We ran r2SCAN on Au7La2Zn12 (P-3) and found that its formation energy from the elements is -0.39 eV per atom.
When GeKSe4Y (P2_1) is calculated with r2SCAN+rVV10, the principal EFG component Vzz at the K site is 0.83 ×10²¹ V/m², the ηQ(K) is 0.24, the K quadrupolar coupling constant CQ (absolute value) is 1.21 MHz, the K NQR frequency ν_NQR (highest line) is 0.611 MHz, the principal EFG component Vzz at the Y site is -3.43 ×10²¹ V/m² and the ηQ(Y) is 0.65.
We ran r2SCAN+rVV10 on CeCu2Na2Te4 (C2/m) and found that its minimum copper–tellurium bond distance d_min is 2.64 Å, its minimum cerium–tellurium bond distance d_min is 3.06 Å and its minimum sodium–tellurium bond distance d_min is 3.22 Å.
We ran r2SCAN on HfIrPtZn (I-4m2) and found that its intensity reflection coefficient at 450 nm is 50 %, its intensity reflection coefficient at 550 nm is 51 %, its intensity reflection coefficient at 633 nm is 55 % and its intensity reflection coefficient at 650 nm is 56 %.
We ran r2SCAN+rVV10 on Hf3In2Se6 (C2/m) and found that its DOS at the Fermi level is 0.35 per eV per atom.
We ran r2SCAN on AlCrRuV (F-43m) and found that its magnetic moment is 0.50 Bohr magnetons per atom.
We ran r2SCAN+rVV10 on As2Ba3P2Zn2 (C2/m) and found that its interband part of Im ε(ω) at a photon energy of 3 eV is 11 and its interband part of Im ε(ω) at a photon energy of 5 eV is 9.4.
When InVO4 (Cmcm) is calculated with r2SCAN, the conduction-band effective mass is 2.70 m0.
When CrFeO3 (R-3) is calculated with r2SCAN+U, the bulk modulus B0 is 222 GPa.
When LaMgNaO6Po (P2_1/m) is calculated with r2SCAN, the average Bader volume of Na is 8.9 Å^3, the average Bader volume of La is 17.7 Å^3, the average Bader volume of Mg is 4.6 Å^3, the average Bader volume of Po is 11.5 Å^3 and the average Bader volume of O is 14.3 Å^3.
We ran r2SCAN on InRu5Ta4 (P4/mmm) and found that its bare conduction-electron plasma energy Ep is 3.87 eV, its smallest principal value of unscreened ħω_p is 1.16 eV, its energy of the lowest plasmon mode is 16.48 eV, its fraction of incident sunlight absorbed by an opaque specimen is 45 %, its daylight transmission at 10 nm thickness is 17 % and its width of the energy range where the principal components of Re ε differ in sign is 0.00 eV.
When C20H14MnO10 (P-1) is calculated with r2SCAN+rVV10 shifted to the HSE06 gap, the refractive index at 589 nm in a direction 6° from the b axis is 1.55, the refractive index for 589 nm light polarised at an angle of 35° to the a-axis is 1.87 and the refractive index at 589 nm at 30° to the c axis is 2.20.